Computed values

Crystal & Symmetry & Method & Result \\
\hline
ScMnSi & P4/nmm & r2SCAN meta-GGA & average atomic basin volume of scandium from Bader analysis 11.9 Å³; average atomic basin volume of manganese from Bader analysis 13.3 Å³; average atomic basin volume of silicon from Bader analysis 24.9 Å³ \\
Mg$_2$IrGe & P6$_3$/mmc & r2SCAN meta-GGA & average atomic basin volume of magnesium from Bader analysis 6.3 Å³; average atomic basin volume of iridium from Bader analysis 35.9 Å³; average atomic basin volume of germanium from Bader analysis 20.6 Å³ \\
LiNiSi$_4$O$_{10}$ & P2/c & r²SCAN+U & average atomic basin volume of lithium from Bader analysis 3.0 Å³; average atomic basin volume of nickel from Bader analysis 9.6 Å³; average atomic basin volume of silicon from Bader analysis 2.7 Å³; average atomic basin volume of oxygen from Bader analysis 18.8 Å³ \\
AgCrO$_3$F & C2/m & r2SCAN meta-GGA & average atomic basin volume of silver from Bader analysis 19.4 Å³; average atomic basin volume of chromium from Bader analysis 7.2 Å³; average atomic basin volume of oxygen from Bader analysis 15.6 Å³; average atomic basin volume of fluorine from Bader analysis 14.7 Å³ \\
Tb$_3$CuSiS$_7$ & P6$_3$ & r2SCAN meta-GGA & average atomic basin volume of terbium from Bader analysis 16.0 Å³; average atomic basin volume of copper from Bader analysis 12.6 Å³; average atomic basin volume of silicon from Bader analysis 5.3 Å³; average atomic basin volume of sulfur from Bader analysis 25.2 Å³ \\
Sb2Se & P21/m & r²SCAN+rVV10 & average atomic basin volume of antimony from Bader analysis 28.3 Å³; average atomic basin volume of selenium from Bader analysis 31.2 Å³ \\
Ba2Ag4SbAs3 & P-4m2 & r2SCAN meta-GGA & average atomic basin volume of barium from Bader analysis 26.6 Å³; average atomic basin volume of silver from Bader analysis 21.1 Å³; average atomic basin volume of antimony from Bader analysis 28.2 Å³; average atomic basin volume of arsenic from Bader analysis 25.9 Å³ \\
Na$_2$Mg$_2$F$_7$ & Fd-3m & r2SCAN meta-GGA & average atomic basin volume of sodium from Bader analysis 8.5 Å³; average atomic basin volume of magnesium from Bader analysis 4.3 Å³; average atomic basin volume of fluorine from Bader analysis 15.6 Å³ \\
Sm$_3$Rh$_2$ & R-3 & r2SCAN meta-GGA & average atomic basin volume of samarium from Bader analysis 21.8 Å³; average atomic basin volume of rhodium from Bader analysis 28.3 Å³ \\
La$_2$Pt$_9$Al & Cmmm & r2SCAN meta-GGA & average atomic basin volume of lanthanum from Bader analysis 19.9 Å³; average atomic basin volume of platinum from Bader analysis 19.6 Å³; average atomic basin volume of aluminum from Bader analysis 6.2 Å³ \\
K4Ag3Cl10 & I4/mmm & r²SCAN+rVV10 & average atomic basin volume of potassium from Bader analysis 22.6 Å³; average atomic basin volume of silver from Bader analysis 15.2 Å³; average atomic basin volume of chlorine from Bader analysis 30.5 Å³ \\
Ra$_2$SrPoO$_6$ & R-3 & r2SCAN meta-GGA & average atomic basin volume of radium from Bader analysis 27.7 Å³; average atomic basin volume of strontium from Bader analysis 15.4 Å³; average atomic basin volume of polonium from Bader analysis 11.4 Å³; average atomic basin volume of oxygen from Bader analysis 15.3 Å³ \\
RhSbTe & P2$_1$/c & r2SCAN meta-GGA & average atomic basin volume of rhodium from Bader analysis 18.8 Å³; average atomic basin volume of antimony from Bader analysis 23.6 Å³; average atomic basin volume of tellurium from Bader analysis 27.1 Å³ \\
La$_2$Cu$_2$In & Cmmm & r2SCAN meta-GGA & average atomic basin volume of lanthanum from Bader analysis 24.1 Å³; average atomic basin volume of copper from Bader analysis 20.2 Å³; average atomic basin volume of indium from Bader analysis 33.5 Å³ \\
Ni$_4$Pt$_5$ & I4/mmm & r2SCAN meta-GGA & average atomic basin volume of nickel from Bader analysis 10.5 Å³; average atomic basin volume of platinum from Bader analysis 16.0 Å³ \\
Sc$_3$Pt$_2$Au & P4/mmm & r2SCAN meta-GGA & average atomic basin volume of scandium from Bader analysis 10.4 Å³; average atomic basin volume of platinum from Bader analysis 25.9 Å³; average atomic basin volume of gold from Bader analysis 26.7 Å³ \\
NiPdCuZn & F-43m & r2SCAN meta-GGA & average atomic basin volume of nickel from Bader analysis 11.9 Å³; average atomic basin volume of palladium from Bader analysis 15.8 Å³; average atomic basin volume of copper from Bader analysis 11.1 Å³; average atomic basin volume of zinc from Bader analysis 10.9 Å³ \\
Na$_4$Ba$_2$SrAs$_4$ & Immm & r²SCAN+rVV10 & average atomic basin volume of sodium from Bader analysis 9.5 Å³; average atomic basin volume of barium from Bader analysis 29.4 Å³; average atomic basin volume of strontium from Bader analysis 22.6 Å³; average atomic basin volume of arsenic from Bader analysis 43.4 Å³ \\
Cs$_4$KLiFe$_2$F$_{12}$ & R-3m & r²SCAN+U & average atomic basin volume of cesium from Bader analysis 34.3 Å³; average atomic basin volume of potassium from Bader analysis 17.8 Å³; average atomic basin volume of lithium from Bader analysis 2.9 Å³; average atomic basin volume of iron from Bader analysis 7.2 Å³; average atomic basin volume of fluorine from Bader analysis 15.5 Å³ \\
MgRu$_2$P$_2$ & I4/mmm & r2SCAN meta-GGA & average atomic basin volume of magnesium from Bader analysis 6.2 Å³; average atomic basin volume of ruthenium from Bader analysis 18.1 Å³; average atomic basin volume of phosphorus from Bader analysis 15.8 Å³ \\
Sc2Zn3Al3 & Pm & r2SCAN meta-GGA & average atomic basin volume of scandium from Bader analysis 11.6 Å³; average atomic basin volume of zinc from Bader analysis 18.8 Å³; average atomic basin volume of aluminum from Bader analysis 17.8 Å³ \\
LaCdAsO & P4/nmm & r2SCAN meta-GGA & average atomic basin volume of lanthanum from Bader analysis 20.4 Å³; average atomic basin volume of cadmium from Bader analysis 19.5 Å³; average atomic basin volume of arsenic from Bader analysis 29.5 Å³; average atomic basin volume of oxygen from Bader analysis 13.8 Å³ \\
LaTaO$_3$(TeO$_3$) & P-1 & r2SCAN meta-GGA & average atomic basin volume of lanthanum from Bader analysis 18.1 Å³; average atomic basin volume of tantalum from Bader analysis 9.6 Å³; average atomic basin volume of tellurium from Bader analysis 17.2 Å³; average atomic basin volume of oxygen from Bader analysis 14.2 Å³ \\
Ba$_4$SnBi$_4$ & P4$_2$/nmc & r²SCAN+rVV10 & average atomic basin volume of barium from Bader analysis 32.1 Å³; average atomic basin volume of tin from Bader analysis 27.2 Å³; average atomic basin volume of bismuth from Bader analysis 57.6 Å³ \\
LiTaTe3O12 & P1 & r2SCAN meta-GGA & average atomic basin volume of lithium from Bader analysis 2.9 Å³; average atomic basin volume of tantalum from Bader analysis 8.9 Å³; average atomic basin volume of tellurium from Bader analysis 8.3 Å³; average atomic basin volume of oxygen from Bader analysis 13.3 Å³ \\
Cs$_2$ThPo$_3$ & C2/m & r²SCAN+rVV10 & average atomic basin volume of cesium from Bader analysis 41.9 Å³; average atomic basin volume of thorium from Bader analysis 26.4 Å³; average atomic basin volume of polonium from Bader analysis 57.8 Å³ \\
CoGaF$_5$ & C2/c & r²SCAN+U & average atomic basin volume of cobalt from Bader analysis 9.5 Å³; average atomic basin volume of gallium from Bader analysis 6.4 Å³; average atomic basin volume of fluorine from Bader analysis 13.7 Å³ \\
Ba$_2$Ca$_3$Ag$_4$ & P2$_1$/c & r2SCAN meta-GGA & average atomic basin volume of barium from Bader analysis 32.2 Å³; average atomic basin volume of calcium from Bader analysis 17.5 Å³; average atomic basin volume of silver from Bader analysis 42.3 Å³ \\
Ti3In & Pm-3n & r2SCAN meta-GGA & average atomic basin volume of titanium from Bader analysis 14.9 Å³; average atomic basin volume of indium from Bader analysis 27.5 Å³ \\
barium ferroniobate & P-3m1 & r²SCAN+U & average atomic basin volume of barium from Bader analysis 21.9 Å³; average atomic basin volume of iron from Bader analysis 7.6 Å³; average atomic basin volume of niobium from Bader analysis 8.8 Å³; average atomic basin volume of oxygen from Bader analysis 13.0 Å³ \\
C6H6Br2Cl2CuN4 & C2/c & r²SCAN+rVV10 & average atomic basin volume of copper from Bader analysis 13.6 Å³; average atomic basin volume of carbon from Bader analysis 9.5 Å³; average atomic basin volume of nitrogen from Bader analysis 13.1 Å³; average atomic basin volume of hydrogen from Bader analysis 5.3 Å³; average atomic basin volume of bromine from Bader analysis 37.6 Å³; average atomic basin volume of chlorine from Bader analysis 29.9 Å³ \\
K3AgPu2O9 & P-3m1 & r²SCAN+U & average atomic basin volume of potassium from Bader analysis 18.2 Å³; average atomic basin volume of silver from Bader analysis 15.9 Å³; average atomic basin volume of plutonium from Bader analysis 13.2 Å³; average atomic basin volume of oxygen from Bader analysis 14.5 Å³ \\